Simulation summary

We ran DFT-PBEsol on Lu_Sc in B1 scandium monoselenide (1 in 16) and found that its density of states within about 0.4 eV of the Fermi level is 0.611 states/eV per atom. When neutral v_Sc in Sc2Pt2In in P4/mbm, #127 (30-atom cell) is calculated with DFT-r2SCAN, the density of states within about 0.4 eV of the Fermi level is 0.592 states/eV per atom. When neutral v_Mg in MgSc2Ru4Al in P4/mmm, #123 (32-atom cell) is calculated with r2SCAN+D3(BJ)-ATM, the density of states within about 0.4 eV of the Fermi level is 0.977 states/eV per atom. We ran DFT-PBEsol on Si_Ge (next to 6 Fe and 3 Mn) in MnFeGe in P31m, #157 (1 in 9) and found that its density of states within about 0.4 eV of the Fermi level is 0.837 states/eV per atom, its spin polarisation near the Fermi level is -4.69 %, its net spin moment of the cell is 39.99 μB and its largest spin moment on one atom is 2.907 μB. When SnSi4Ge5 in R3m, #160 is calculated with GFN1-xTB (tight binding), the density of states within about 0.4 eV of the Fermi level is 0.088 states/eV per atom. We ran MS1 on B_C in Sc2ZrAlC in P4/mmm, #123 (1 in 6) and found that its density of states within about 0.4 eV of the Fermi level is 0.371 states/eV per atom. We ran SOGGA on Pt6ZnSb in P4/mmm, #123 and found that its density of states within about 0.4 eV of the Fermi level is 0.500 states/eV per atom. We ran DFT-PBEsol on Zn_Pd in RhPd2Cu9 in P4/mmm, #123 (1 in 8) and found that its density of states within about 0.4 eV of the Fermi level is 0.578 states/eV per atom.